Simulation summary

molybdenum (Mo) (Im3̄m), substitutional Al-Ti pair (both on Mo sites), supercell of 108 sites, pair distance 4.47 Å, ideal sites 4.46 Å apart, 2 shared host neighbours; DFT (r2SCAN); d_min(Ti-Mo): 2.74 Å; off-center displacement of Ti: 0.01 Å